DFT results

| Formula | Case | Method | Remark | Quadrupole coupling C_Q of ¹⁷O [MHz] | Field-gradient asymmetry η |
|---|---|---|---|---|---|
| amorphous InGaZnO4 of low density (5.24 g/cm³) | O atom (bonded to 2 Ga and 1 Zn at 1.87 to 2.02 Å), defect-free, quenched sample 4 | DFT-r2SCAN | such values missed their lab check; a learned potential made the glass | 4.34 | 0.60 |